Calculated properties

* BiPtS3 (bismuth platinum sulfide) [P-1]: r2SCAN+rVV10 (remark: the magnetic order is undecided) maximum magnetic moment on an individual atom 0.17 μB, spontaneous magnetization 0.00 T, magnitude of the spin polarisation of the Fermi-level density of states 0.00 %, E(lowest non-FM order) − E(FM) -2 meV per magnetic atom
* Ra2Sb (radium antimonide) [I4/mmm]: r2SCAN+rVV10 volumetric mass density 6.76 g/cm³, energy above the lowest-energy combination of other phases 46 meV atom⁻¹, energy of cohesion 2.99 eV atom⁻¹, electronic DOS g(EF) 0.50 per eV per atom
* Ti2GeTc3O12 [I4_1md]: r2SCAN+U modulus of rigidity (G) 106 GPa, E-modulus 277 GPa
* Sr2Cu3Co2N3 (strontium copper cobalt nitride) [P4_2/mmc]: r²SCAN average volume per atom 14.9 Å³ per atom
* Ga2IrO5 [C2/c]: r²SCAN average volume per atom 10.0 Å³ per atom
* AgTaSb2S6 [P2_1]: r2SCAN+rVV10 computed smallest direct gap 0.78 eV
* CaSiF6 [Fm-3m]: r2SCAN+rVV10 bulk modulus B 73 GPa
* Re3Tc3MnB3 [P63mc]: r²SCAN average volume per atom 11.6 Å³ per atom
* Ag4CdFe2SnO8 [P1]: r²SCAN volumetric mass density 6.27 g/cm³, energy above the lowest-energy combination of other phases 142 meV atom⁻¹, energy of cohesion 3.95 eV atom⁻¹
* Na2OsF7 (sodium osmium fluoride) [Fd-3m]: r²SCAN energy above the lowest-energy combination of other phases 28 meV atom⁻¹
* LaTi3O6 (lanthanum titanium oxide) [Cc]: r2SCAN+U bulk modulus B 119 GPa
* NiPdSi [P4/nmm]: r²SCAN volumetric mass density 7.79 g/cm³, energy above the lowest-energy combination of other phases 164 meV atom⁻¹, energy of cohesion 4.96 eV atom⁻¹, electronic DOS g(EF) 0.41 per eV per atom